DFT results

a-B₀.₇Al₀.₃O₁.₅/Si insulator-semiconductor interface by r2SCAN with hybrid band edges (remark: a learned potential made the glass; this method failed its lab check) → CBO (B₀.₇Al₀.₃O₁.₅ − Si) 2.557 eV, VBO (Si − B₀.₇Al₀.₃O₁.₅) 5.57 eV
Ni(001) on Nb2O5(110) (B-type pentoxide structure) by r2SCAN+rVV10 with HSE06 band edges → Φ_Bn 0.71 eV
tetragonal AlInAs₂(100) [zincblende (110)] covered by orthorhombic Cu₂GeTe₃(010) by r2SCAN+rVV10 with HSE06 band edges (remark: this method failed a lab check: a barrier's change between two metals on one substrate) → Φ_Bn 0.98 eV, Φ_Bp 0.42 eV
O-terminated diamond(110) contacted by Re by r2SCAN with HSE06 band edges (remark: this method failed its lab check) → Φ_Bn 3.70 eV, Φ_Bp 1.59 eV
4H-SiC(0001̄) contacted by YGe by r2SCAN with HSE06 band edges (remark: this method failed its lab check) → Φ_Bn 2.37 eV, Φ_Bp 0.76 eV
CdSe(101̄0) contacted by Cu by r2SCAN with HSE06 band edges (remark: this method failed a lab check: a barrier's change between two contacts on one III–V crystal; this method failed a lab check: a barrier's change between two nitrides or other such compounds on Si or Ge) → Φ_Bn -0.01 eV, Φ_Bp 1.43 eV [measured: Cu on CdSe: Schottky barrier for electrons 0.33 eV (300 K, n-type, highest reported value)]
GaN(0001̄) contacted by CuAl₂ by r2SCAN with HSE06 band edges (remark: this method failed its lab check) → Φ_Bn 0.40 eV, Φ_Bp 2.75 eV
amorphous Sr0.8Al0.2O1.1 on GaN by r2SCAN with hybrid band edges (remark: a learned potential made the glass; this method failed a lab check: barrier for electrons) → CBO (Sr₀.₈Al₀.₂O₁.₁ − GaN) 1.475 eV
InGaP₂(110) contacted by YGa₆ by r2SCAN with HSE06 band edges (remark: this method failed its lab check) → Φ_Bn 0.59 eV, Φ_Bp 1.15 eV
Si(001) contacted by Nb₅Si₃, with Ba segregation by r2SCAN with HSE06 band edges (remark: this method failed its lab check) → Φ_Bn 0.36 eV, Φ_Bp 0.76 eV
6H-SiC(0001̄) contacted by Ti₂Ga by r2SCAN with HSE06 band edges (remark: this method failed its lab check) → Φ_Bn 0.39 eV, Φ_Bp 2.52 eV
amorphous Ta1O1.82N0.45 on Ge by r2SCAN with hybrid band edges (remark: a learned potential made the glass; this method failed its lab check) → CBO (Ta₁O₁.₈₂N₀.₄₅ − Ge) 1.227 eV, VBO (Ge − Ta₁O₁.₈₂N₀.₄₅) 2.331 eV
c-BN(110) contacted by TaC by r2SCAN with HSE06 band edges (remark: this method failed its lab check) → Φ_Bn 3.42 eV, Φ_Bp 2.37 eV
chalcopyrite ZnSnSb₂(110) covered by bcc Mo(110) by r2SCAN+rVV10 with HSE06 band edges (remark: this method failed a lab check: a barrier's change between two metals on one substrate) → Φ_Bn 0.14 eV, Φ_Bp 0.22 eV
Cd₂SeTe(110) contacted by MoSi₂ by r2SCAN with HSE06 band edges (remark: this method failed a lab check: a barrier's change between two contacts on one III–V crystal; this method failed a lab check: a barrier's change between two nitrides or other such compounds on Si or Ge) → Φ_Bn -0.07 eV, Φ_Bp 1.16 eV
Ag(001) on MgCO₃(101̄4) (calcite type) by r2SCAN+rVV10 with HSE06 band edges → Φ_Bn 2.35 eV
tetragonal PtS(101) covered by bcc Mo(100) by r2SCAN+rVV10 with HSE06 band edges (remark: this method failed a lab check: a barrier's change between two metals on one substrate) → Φ_Bn 0.86 eV, Φ_Bp 0.70 eV
Ni(111) on SnO₂(110) (rutile type) by r2SCAN+rVV10 with HSE06 band edges → Φ_Bn 0.00 eV
c-BN(001) contacted by YNi by r2SCAN with HSE06 band edges (remark: this method failed its lab check) → Φ_Bn 3.34 eV, Φ_Bp 2.44 eV
a-Ge₀.₉Zn₀.₁O₁.₉/GaN insulator-semiconductor interface by r2SCAN with hybrid band edges (remark: a learned potential made the glass; this method failed a lab check: barrier for electrons) → CBO (Ge₀.₉Zn₀.₁O₁.₉ − GaN) 0.995 eV
orthorhombic Sr₃GeO(100) covered by cubic Pd₃Sn(110) by r2SCAN+rVV10 with HSE06 band edges (remark: this method failed a lab check: a barrier's change between two metals on one substrate) → Φ_Bn 0.75 eV, Φ_Bp -0.10 eV
β-Ga₂O₃(100) contacted by Pd by r2SCAN with HSE06 band edges (remark: this method failed its lab check) → Φ_Bn 0.76 eV, Φ_Bp 3.43 eV [measured: Pd on Ga2O3 (β): Schottky barrier for electrons 1.29 eV (single crystal, (010) face, 300 K, I-V)]
P-3m1 Ni2In3(10-10) on F-43m ZnSe(110) by r2SCAN+rVV10 with HSE06 band edges (remark: this method failed a lab check: a barrier's change between two metals on one substrate) → Φ_Bn 0.99 eV, Φ_Bp 1.36 eV
Si(110) contacted by V₅Si₃, with S segregation by r2SCAN with HSE06 band edges (remark: this method failed its lab check) → Φ_Bn 0.42 eV, Φ_Bp 0.70 eV
cobalt impurity on the Ti site at the C49 TiSi₂(131)/Si(111) interface, 2D concentration of 1.3×10¹⁴ atoms per cm² by HSE06 (remark: another sort of site lies lower; a nearly equal site gives another shift; an idealized interface; the same calculation in r2SCAN failed its lab check) → electron injection barrier at the contact 0.74 eV, SBH for holes 0.41 eV
Sn_Si at the C54-TiSi₂(111)/Si(001) interface, 2D concentration of 1.12×10¹⁴ atoms per cm² by r²SCAN (remark: an idealized interface; this method failed its lab check) → electron injection barrier at the contact 0.33 eV, SBH for holes 0.45 eV
Cmcm Fe3Al2Si4(001) on I4/mmm Ba2PbO4(112) by r2SCAN+rVV10 with HSE06 band edges (remark: this method failed a lab check: a barrier's change between two metals on one substrate) → Φ_Bn -0.16 eV, Φ_Bp 2.57 eV
GaN(0001̄) contacted by YGa₆ by r2SCAN with HSE06 band edges (remark: this method failed its lab check) → Φ_Bn 0.28 eV, Φ_Bp 2.88 eV
3C-SiC(110) contacted by Co by r2SCAN with HSE06 band edges (remark: this method failed its lab check) → Φ_Bn 0.63 eV, Φ_Bp 1.59 eV [measured: Co on SiC (3C): Schottky barrier for electrons 0.69 eV (film, (100) face, grown on Si, XPS)]
AlGaSb₂(110) contacted by Sb by r2SCAN with HSE06 band edges (remark: this method failed a lab check: a barrier's change between two contacts on one III–V crystal; this method failed a lab check: a barrier's change between two nitrides or other such compounds on Si or Ge) → Φ_Bn 0.48 eV, Φ_Bp 0.37 eV
tetragonal AlInAs₂(001) [zincblende (100)] covered by β-Mo₂N(001) by r2SCAN+rVV10 with HSE06 band edges (remark: this method failed a lab check: a barrier's change between two metals on one substrate) → Φ_Bn 0.88 eV, Φ_Bp 0.52 eV
Ge(110) contacted by TiIr by r2SCAN with HSE06 band edges (remark: this method failed its lab check) → Φ_Bn 0.51 eV, Φ_Bp 0.14 eV